Simulation summary

formula & space group & case & functional & result \\
\hline
MnSnVF₆ & P-31c, trigonal & (10-12) facet, terminated by 2 F, with 2 F and MnV beneath & r2SCAN+U & E_SS − E_V (filled surface states) 0.26 eV; scalar surface stress ½ Tr f (positive if tensile) 0.5 N/m \\
VMoO₅ & P4/n, tetragonal & (0 0 1) facet, O-terminated, with V and 4 O beneath & r2SCAN+rVV10 & E_SS − E_V (filled surface states) 0.36 eV; scalar surface stress ½ Tr f (positive if tensile) 0.3 N/m \\
Zr(AsO₄)F & C2/m, monoclinic & (1 1 0) facet, F-terminated, with O beneath & r2SCAN meta-GGA & E_SS − E_V (filled surface states) 0.16 eV; scalar surface stress ½ Tr f (positive if tensile) 0.2 N/m \\
Sr₂CoMoO₆ & P-1, triclinic & (1 0 -1) facet, terminated by half a plane of Co, with SrO₂ beneath & r2SCAN+U & E_SS − E_V (filled surface states) 0.11 eV; scalar surface stress ½ Tr f (positive if tensile) -1.1 N/m \\
Ba₂Ti₇O₁₆ & R-3, rhombohedral & (11-23) facet, terminated by 2 O, with 3 O beneath & r2SCAN meta-GGA & E_SS − E_V (filled surface states) 0.18 eV; scalar surface stress ½ Tr f (positive if tensile) 1.9 N/m \\
Cu2FeSiS4 & Pmn21 & (120) surface, ending in CuS over SiS and CuS & r2SCAN meta-GGA & E_SS − E_V (filled surface states) 0.12 eV; bulk CBM minus lowest unoccupied surface-state energy 0.46 eV; scalar surface stress ½ Tr f (positive if tensile) 0.2 N/m \\
InVO4 & Cmcm & (010) surface, ending in half a plane of In over 2 O & r2SCAN meta-GGA & E_SS − E_V (filled surface states) 0.50 eV; scalar surface stress ½ Tr f (positive if tensile) -2.1 N/m \\
MnSiN2 & Pna21 & (010) surface, ending in N over MnSi & r2SCAN meta-GGA & E_SS − E_V (filled surface states) 0.19 eV; bulk CBM minus lowest unoccupied surface-state energy 0.49 eV; scalar surface stress ½ Tr f (positive if tensile) -0.4 N/m \\
MnInAlSe₄ & I-4, tetragonal & (0 0 1) facet, terminated by half a plane of Al, with 2 Se beneath & r2SCAN+rVV10 & E_SS − E_V (filled surface states) 1.29 eV; scalar surface stress ½ Tr f (positive if tensile) -0.1 N/m \\
Li₂(BH₄)(NH₂) & R-3, rhombohedral & (11-20) facet, H-terminated, with 2 H and Li beneath & r2SCAN meta-GGA & E_SS − E_V (filled surface states) 0.53 eV; scalar surface stress ½ Tr f (positive if tensile) -0.1 N/m \\
NaBe4SbO7 & P63mc & (11-20) surface, ending in half a plane of Be2O4 over NaBe2SbO3 & r2SCAN meta-GGA & E_SS − E_V (filled surface states) 1.24 eV; bulk CBM minus lowest unoccupied surface-state energy 1.18 eV; scalar surface stress ½ Tr f (positive if tensile) 0.0 N/m \\
ordered Ba₀.₂Sr₀.₈O & C2/m, monoclinic & (1 0 1) facet, BaSr₄O₅-terminated, with BaSr₄O₅ beneath & r2SCAN meta-GGA & E_SS − E_V (filled surface states) 0.23 eV; bulk CBM minus lowest unoccupied surface-state energy 0.28 eV; scalar surface stress ½ Tr f (positive if tensile) 1.7 N/m \\
MgGa₂GeN₄ & I-42m, tetragonal & (1 0 1) facet, terminated by half a plane of Mg, with N beneath & r2SCAN meta-GGA & E_SS − E_V (filled surface states) 0.71 eV; bulk CBM minus lowest unoccupied surface-state energy 0.58 eV; scalar surface stress ½ Tr f (positive if tensile) 1.0 N/m \\
spinel ZnMn₂O₄ & - & (0 0 1) facet, terminated by half a plane of Zn, with Mn₂O₄ beneath & r2SCAN+U & E_SS − E_V (filled surface states) 0.34 eV; scalar surface stress ½ Tr f (positive if tensile) -0.5 N/m \\
Rb₂PuCl₅ & Pnma, orthorhombic & (1 0 0) facet, Cl-terminated, with Cl and 2 Rb beneath & r2SCAN+rVV10 & E_SS − E_V (filled surface states) 0.10 eV; scalar surface stress ½ Tr f (positive if tensile) 0.0 N/m \\
CdCl2-type NiI2 & R-3m & (10-110) surface, ending in I over Ni & r2SCAN+U+rVV10 & E_SS − E_V (filled surface states) 0.19 eV; scalar surface stress ½ Tr f (positive if tensile) 0.2 N/m \\